First-principles data

Within r²SCAN, monoclinic In2Ag3Mg4 (C2/m) is found to have a calculated band gap of 0.0 eV.